Calculated properties

AlCu3 [P6_3/mmc] by WC (remark: doubtful: it includes the strain energy of another functional's geometry) -> energy difference ΔE with respect to the Pmmm phase -50.54 meV atom⁻¹
CsPbI2Br perovskite [P4/mmm] by revPBE+D3(BJ) -> energy difference ΔE with respect to the Pmmm phase 4.78 meV atom⁻¹
Co3Mn [Pm-3m] by LAK (remark: not the ground state; doubtful: it includes the strain energy of another functional's geometry) -> energy difference ΔE with respect to the Pmmm phase 662.2 meV atom⁻¹